With r²SCAN, we obtain for a strontium substitutional on hafnium in monoclinic HfO2 (total magnetic moment 2 μB for q = +2 and 1 μB for q = +1, metastable configuration at q = +1) (remark: one charge would lose its carrier to a band; the host also self-traps holes; such energies were too low in their lab check) a vertical optical ionization energy, hole to the valence band, initial charge state +2 of 0.90 eV. With r²SCAN, we obtain for ferroelectric HfO2 (space group Pca2_1) doped with lanthanum at 12.5% of the cation sites in clusters of neighboring atoms and compensated by vacancies at 3.12% of the oxygen sites (σ = 0, Hf28La4O62 simulation cell, monodomain, direction 1 = longest axis, direction 3 = +P defined from the fluorite structure) (remark: not checked against measurements; the polar phase is strongly distorted) a stiffness tensor element c11 of 318 GPa, a stiffness tensor element c22 of 373 GPa, a stiffness tensor element c33 of 377 GPa, a stiffness tensor element c23 of 137 GPa, a stiffness tensor element c13 of 115 GPa and a stiffness tensor element c12 of 131 GPa. Calculations on an O atom (bonded to 3 Ga at 1.81 to 1.93 Å) in amorphous Ga-Zn-O with Ga:Zn = 5:1 (defect-free, melt-quenched sample 1) with r2SCAN with semicore states (remark: such values missed their lab check; a learned potential made the glass) yield an oxygen-17 quadrupolar coupling C_Q of 5.89 MHz. With RPBE, we obtain for a supported Ag_3 cluster on bare ZrN(100) (lowest-energy geometry found, no chemical reaction with the support) (remark: the same calculation in r2SCAN+rVV10 missed its lab check; the program warned about an electronic state) a reaction energy for cluster(N) → cluster(N−1) + isolated adatom, all adsorbed of 0.06 eV. With r2SCAN+rVV10, we obtain for w-AlN:B with B at 4.17% of cation sites ((0001)-oriented film at +1% biaxial strain, single Al46B2N48 special quasirandom structure) a calculated density of 3.248 g/cm^3, an effective polar phonon frequency normal to the c axis of 654 1/cm and an effective polar phonon frequency along the c axis of 613 1/cm. With rev-vdW-DF2, we obtain for an ordered monolayer of the silanetriol C6H8O3Si (O-H* + R-Si(OH)3 → O-Si(OH)2R* + H2O, R = phenyl) on α-cristobalite SiO2(101) with 4.9 single silanols per nm² (2.45 molecules per nm², 1 per cell) (remark: not checked against measurements; the silanes aren't cross-linked) a monolayer formation energy per molecule from the uncoated substrate and the vapor (negative values favorable) of -1.09 eV and an area-normalized reaction energy with respect to the uncoated substrate and the vapor (negative values favorable) of -2.7 eV/nm². With ωB97M-V//ωB97X-D3(BJ), we obtain for the gas-phase dissociation MoCp2Br2⁻ (in loosely held pieces) → MoCpBr2⁻ + Cp (remark: not checked against measurements) a ΔE_diss(0 K) of 2.64 eV. With r²SCAN, we obtain for a (001)-oriented MnP-type NiSi surface ending in a layer of Si and carrying one Cl adatom per simulation cell ((Ni) subsurface layer 0.59 Å below the top layer as cut, in-plane cell area 103 Å²) (remark: not checked against measurements; the bare face reconstructs in this cell) a share of surface-reflected electrons that conserve k∥ of 0.70 and an interband reflection probability of electrons of 0.31. With r2SCAN+rVV10//rev-vdW-DF2, we obtain for the elementary step CH3* → CH2* + H* on the Si-terminated (011) surface of IrSi (axes b < a < c) (remark: the same calculation in rev-vdW-DF2 missed its lab check) an E_TS − E_IS, with the adsorbed reactant as initial state of 1.09 eV. Calculations on the reaction H* + H* → H2(g) (recombinative desorption; both atoms leave one Ge atom) with both atoms from the first of two neighbouring top atoms that aren't dimerised (GeH-H and GeH-H) on hydrogen-terminated Ge(001)-2×1 surface, in-plane strain −3.0% (positive = tensile) (cell cross-section 2.41 nm² parallel to the surface) with ωB97M-V//r2SCAN+rVV10 with a CCSD(T) cluster correction (remark: not checked against measurements) yield a reaction energy to the separated products of 1.09 eV and an energy of reaction to the adsorbed products (desorption not included) of 1.25 eV. With HSE06 (partly with r2SCAN force constants) + T-matrix and Boltzmann transport, we obtain for a molybdenum substitutional on indium in indium phosphide (InP) (defect charge +1, spin moment 2 μ_B, phonon-electron scattering not included) (remark: the same calculation in r2SCAN missed its lab check on dopants that give free carriers; the defect's scattering is probably a little low; leaves out scattering by the defect's spin or reorientation) a number density of defects degrading the 300 K lattice thermal conductivity by 10% of 1e+19 per cm³ and a number density of defects degrading the 300 K lattice thermal conductivity by 50% of 1.4e+20 per cm³. Calculations on the gas-phase dissociative electron attachment e⁻ + TiFCl3 → TiFCl2 + Cl⁻ with PBE0-D3(BJ)//ωB97X-D3(BJ) (remark: not checked against measurements) yield a thermochemical threshold E_th(0 K) of 0.31 eV.